First-principles data

Q: What does r2SCAN+rVV10 with HSE06 band edges give for Cmc21 Gd3GaO6(110) on P4/mmm K2PdCl4(201) (remark: 4f levels left out)?
A: The valence band offset ΔE_v (positive if lower in the substrate) is 1.56 eV and the conduction band offset ΔE_c (positive if lower in the substrate) is 3.83 eV.

Task: estimate the r2SCAN+rVV10 with HSE06 band edges result for a film of cubic LiBr(100) on rhombohedral La2GeI2(0001), coincidence cell 2.
Answer: valence band offset ΔE_v (positive if lower in the substrate) -1.75 eV and conduction band offset ΔE_c (positive if lower in the substrate) 3.75 eV

Q: What does r2SCAN+rVV10 with HSE06 band edges give for a film of cubic CdS(110) on orthorhombic KNbO3(010)?
A: The valence band offset ΔE_v (positive if lower in the substrate) is 1.43 eV and the conduction band offset ΔE_c (positive if lower in the substrate) is 0.250 eV.

Q: What does r2SCAN+rVV10 with HSE06 band edges give for a film of rock-salt LiI(100) on cubic NbRuSb(110)?
A: The valence band offset ΔE_v (positive if lower in the substrate) is -2.61 eV and the conduction band offset ΔE_c (positive if lower in the substrate) is 1.36 eV.